{"compound": "Hf₀.₅Zr₀.₅O₂:Ti (12.5 cat%) in the monoclinic P21/c phase", "system": "Hf₁₄Zr₁₄Ti₄O₆₄ SQS supercell, one configuration, matched to the polar phase's (001) plane at -2% biaxial strain, own lowest-energy orientation", "method": "r²SCAN+rVV10", "remark": "not checked against measurements", "mean static permittivity (at fixed strain)": 20.0, "static permittivity normal to the film (at fixed strain, with its long axis along the film's normal and its twofold axis in the film's plane)": 16.3, "mean optical permittivity": 5.02, "lowest principal static permittivity (at fixed strain)": 15.8, "middle principal static permittivity (at fixed strain)": 21.7, "highest principal static permittivity (at fixed strain)": 22.4}
{"compound": "the reaction N2H4* + O* → NH2NH* + OH* on Ru(0001) precovered with 5.9 O per nm²", "system": "1.02 nm² cell", "method": "rev-vdW-DF2", "remark": "not checked against measurements", "reaction energy (each species adsorbed separately) [eV]": -0.10}